When Au_5 on TiN(111):F, with F in all sites of the next N layer (lowest-energy structure found, unreacted with the surface) is calculated with GGA-PBEsol (remark: the same calculation in r2SCAN+rVV10 missed its lab check; the intact adatom is only metastable; a larger cell may hold a lower, longer shape; rests on an intact structure that is metastable against reacting with the surface; an idealized termination), the energy to detach one atom as an isolated adatom is 2.33 eV. We ran rev-vdW-DF2 on a cluster of 4 Mg atoms on the clean β-Si<sub>3</sub>N<sub>4</sub>(0001) surface (lowest-energy structure found, unreacted with the surface) (remark: the same calculation in r2SCAN+rVV10 missed its lab check; an atom lies within the surface; the intact adatom is only metastable; the surface is metastable, as it has a lower form) and found that its energy to detach one atom as an isolated adatom is 0.20 eV. When a 5-atom Co cluster on α-cristobalite SiO2(101) with 4.9 single silanols per nm² (lowest form found, unreacted with the surface) is calculated with r2SCAN+rVV10 (remark: this method missed its lab check; may include a change of the surface itself; rests on an intact structure that is metastable against reacting with the surface), the energy to detach one atom as an isolated adatom is 2.34 eV.